Simulation summary

Boltzmann equation in r2SCAN run on BePt4S5 [#115], temperature: 300 finished: mean lattice thermal conductivity in r2SCAN at 300 K = 43.2 W/(m K), lattice thermal conductivity in its worst direction at 300 K by the Boltzmann equation in r2SCAN = 15.52 W/(m K), ratio of the best direction's lattice thermal conductivity to the worst's at 300 K by the Boltzmann equation in r2SCAN = 3.68, mean width of the phonons, as a share of their frequency, at 300 K by the Boltzmann equation in r2SCAN = 0.30 %, share of the lattice thermal conductivity that is tunnelling between modes at 300 K by the Boltzmann equation in r2SCAN = 0.00 %